DFT results

Q: What does r2SCAN+rVV10//rev-vdW-DF2 give for a Co(CH2CHCH2)(CO)3 adsorbate on Si-terminated CoSi2(111) bearing 6.1 Co atoms nm⁻² (simulation cell of 1.49 nm² in the surface plane) (remark: the same calculation in rev-vdW-DF2 missed its lab check on clean surfaces; a bond is so stretched that an adsorbate may be little more than its pieces; may include the slab's own magnetism)?
A: The energy of adsorption (negative = exothermic) is -2.99 eV.

Task: estimate the r2SCAN+rVV10//rev-vdW-DF2 result for adsorbed SiH2I2 on iPr-dad-precovered (0.6 nm⁻²) Co/Si-terminated CoSi(100) (1.56 nm² cell, iPr-dad: 1,4-diisopropyl-1,4-diazabutadiene) (remark: the same calculation in rev-vdW-DF2 missed its lab check on clean surfaces; an adsorbed state may be short-lived; it may split as it lands; the slab's lower magnetic state isn't used).
Answer: energy of adsorption (negative = exothermic) -2.83 eV

Q: What does r2SCAN+rVV10 give for SiF2/m-ZrO2(-111) (clean surface) (molecularly adsorbed at 0.75 per nm²) (remark: not checked against measurements; electrons probably enter the slab's conduction band, so it's sensitive to the cell and method; a bond of the surface opens)?
A: The adsorption energy, defined as E(adsorbate/surface) − E(surface) − E(free adsorbate) is -1.60 eV.

Task: estimate the r2SCAN+rVV10//rev-vdW-DF2 result for the N2 adsorbate on Ru(0001) precovered with acetylacetonate (acac) at an areal density of 2.5 nm⁻² (1.59 nm² cell, acac: acetylacetonate) (remark: the same calculation in rev-vdW-DF2 missed its lab check on clean surfaces).
Answer: energy of adsorption (negative = exothermic) -0.80 eV

Q: What does ωB97M-V//r2SCAN+rVV10 give for SiH2(NEt2)2 adsorbed on 4H-SiC(0001), with one H on each top Si atom (molecularly adsorbed at 0.64 per nm²) (remark: not checked against measurements)?
A: The adsorption energy, defined as E(adsorbate/surface) − E(surface) − E(free adsorbate) is -0.64 eV.

Q: What does r2SCAN+rVV10//rev-vdW-DF2 give for atomic I adsorbate on Si-terminated tetragonal WSi2(112) with a preadsorbed CH3 density of 4.8 per nm² (simulation cell of 1.24 nm² in the surface plane) (remark: the same calculation in rev-vdW-DF2 missed its lab check on clean surfaces; the surface itself rearranges)?
A: The energy of adsorption (negative = exothermic) is -1.77 eV and the adsorption energy relative to that on the clean surface (positive = destabilized) is 1.07 eV.

Q: What does RPBE//rev-vdW-DF2 give for CH2CCHC(CH2)OH on a NiSi(010) surface terminated by both Ni and Si atoms (indexed with b < a < c) (remark: the same calculation in rev-vdW-DF2 missed its lab check)?
A: The energy of adsorption (negative = exothermic) is -2.07 eV and the reaction energy to form it from the gases CH4, H2O and H2 is 6.24 eV.

Task: estimate the RPBE//rev-vdW-DF2 result for dmbd adsorbed on Al/Ru-terminated RuAl(110) (dmbd: 2,3-dimethylbutadiene) (remark: the same calculation in rev-vdW-DF2 missed its lab check).
Answer: energy of adsorption (negative = exothermic) -0.76 eV and formation energy referenced to gas-phase CH4 and H2 5.75 eV

Q: What does RPBE//rev-vdW-DF2 give for atomic Cl adsorbed on Ir(111) precovered with 3.9 N per nm² (1.03 nm² cell) (remark: the same calculation in rev-vdW-DF2 missed its lab check on clean surfaces)?
A: The energy of adsorption (negative = exothermic) is -2.23 eV and the adsorption energy relative to that on the clean surface (positive = destabilized) is 0.34 eV.

Task: estimate the optB88-vdW//rev-vdW-DF2 result for SiHCl3 adsorbed on Si-terminated IrSi(011) (axes b < a < c) with 7.6 Cl per nm² adsorbed beforehand (simulation cell of 1.57 nm² in the surface plane) (remark: the same calculation in rev-vdW-DF2 missed its lab check on clean surfaces).
Answer: energy of adsorption (negative = exothermic) -0.45 eV and adsorption energy relative to that on the clean surface (positive = destabilized) 0.09 eV

Q: What does rev-vdW-DF2 give for MoO2Cl2 adsorbed on Si-terminated Mo3Si(110) precovered with 7.4 Cl per nm² (1.35 nm² cell) (remark: this method missed its lab check on clean surfaces; the layer rearranges into a higher form than its reference, and a lower one may exist)?
A: The energy of adsorption (negative = exothermic) is -1.01 eV.

Task: estimate the r2SCAN+rVV10//rev-vdW-DF2 result for HCl adsorbed on Rh(211) already carrying 5.6 Cl adatoms per square nanometre (simulation cell of 1.07 nm² in the surface plane) (remark: the same calculation in rev-vdW-DF2 missed its lab check on clean surfaces; the slab's lower magnetic state isn't used).
Answer: energy of adsorption (negative = exothermic) -0.67 eV